Calculated properties

* LiNiZnGa [F-43m, cubic]: r2SCAN lightness (L*) 74, CIE 1976 a* coordinate 7, b* value 0.00, colour coordinate C* (CIELAB) 7
* CuInTe2 (copper indium telluride) [R3m, rhombohedral]: r2SCAN+rVV10 lightness (L*) 63, CIE 1976 a* coordinate 0.00, b* value -5, colour coordinate C* (CIELAB) 5
* VZn2 [I4/mmm, tetragonal]: r2SCAN lightness (L*) 80, CIE 1976 a* coordinate -1, b* value 0.00, colour coordinate C* (CIELAB) 1
* MgZr3Rh2 [P4mm, tetragonal]: r2SCAN lightness (L*) 77, CIE 1976 a* coordinate 2, b* value -2, colour coordinate C* (CIELAB) 3
* LaBi2RuO8 [Cmmm, orthorhombic]: r2SCAN lightness (L*) 57, CIE 1976 a* coordinate -11, b* value 4, colour coordinate C* (CIELAB) 12
* Ca2YZn [P4mm, tetragonal]: r2SCAN lightness (L*) 82, CIE 1976 a* coordinate 3, b* value 9, colour coordinate C* (CIELAB) 10
* SrAu2Bi [Fm-3m, cubic]: r2SCAN+rVV10 lightness (L*) 80, CIE 1976 a* coordinate 11, b* value 3, colour coordinate C* (CIELAB) 11
* CaY5Ru4 [P4/mmm, tetragonal]: r2SCAN lightness (L*) 74, CIE 1976 a* coordinate 1, b* value 10, colour coordinate C* (CIELAB) 10
* Ca4PdZn [P4/mmm, tetragonal]: r2SCAN lightness (L*) 87, CIE 1976 a* coordinate -7, b* value 19, colour coordinate C* (CIELAB) 20
* Ta6CoGa2 [P-62m, hexagonal]: r2SCAN lightness (L*) 78, CIE 1976 a* coordinate 0.00, b* value 2, colour coordinate C* (CIELAB) 2
* ScGe (scandium monogermanide) [Pnma, orthorhombic]: r2SCAN lightness (L*) 73, CIE 1976 a* coordinate -3, b* value 1, colour coordinate C* (CIELAB) 3
* Yb (ytterbium) [Im-3m, cubic]: r2SCAN lightness (L*) 83, CIE 1976 a* coordinate -2, b* value -2, colour coordinate C* (CIELAB) 3
* Hf2Zr6Pd3Ag [P4/mmm, tetragonal]: r2SCAN lightness (L*) 82, CIE 1976 a* coordinate 2, b* value 2, colour coordinate C* (CIELAB) 3
* ordered BaTe0.5Se1.5 [Immm, orthorhombic]: r2SCAN+rVV10 lightness (L*) 66, CIE 1976 a* coordinate 2, b* value 9, colour coordinate C* (CIELAB) 10
* Ag5Br4F2 [C2/m]: r2SCAN+rVV10 lightness (L*) 38, CIE 1976 a* coordinate -3, b* value -7, colour coordinate C* (CIELAB) 8
* Sr2Pt3InGa4 [P-4m2]: r2SCAN lightness (L*) 82, CIE 1976 a* coordinate 1, b* value 5, colour coordinate C* (CIELAB) 5
* RhCu2 [P-3m1, trigonal]: r2SCAN lightness (L*) 86, CIE 1976 a* coordinate 0.00, b* value 4, colour coordinate C* (CIELAB) 4
* ordered Mg0.2Zn0.8Zr [P4/mmm, tetragonal]: r2SCAN lightness (L*) 81, CIE 1976 a* coordinate -1, b* value 3, colour coordinate C* (CIELAB) 3
* BaNiSbH2 [P63/mmc]: r2SCAN lightness (L*) 66, CIE 1976 a* coordinate 0.00, b* value 3, colour coordinate C* (CIELAB) 3
* LaMg3Pd [P21/m]: r2SCAN lightness (L*) 84, CIE 1976 a* coordinate 0.00, b* value 5, colour coordinate C* (CIELAB) 5
* Y4IrSe2S [Imma]: r2SCAN lightness (L*) 58, CIE 1976 a* coordinate -7, b* value -12, colour coordinate C* (CIELAB) 14
* Pd4ZnIn3 [P4/mmm, tetragonal]: r2SCAN lightness (L*) 73, CIE 1976 a* coordinate 17, b* value 8, colour coordinate C* (CIELAB) 18
* Y2Pd4Ga5 [Fmmm, orthorhombic]: r2SCAN lightness (L*) 78, CIE 1976 a* coordinate 0.00, b* value 7, colour coordinate C* (CIELAB) 7
* Mg2Au3In [P4/mmm, tetragonal]: r2SCAN lightness (L*) 94, CIE 1976 a* coordinate 0.00, b* value 1, colour coordinate C* (CIELAB) 1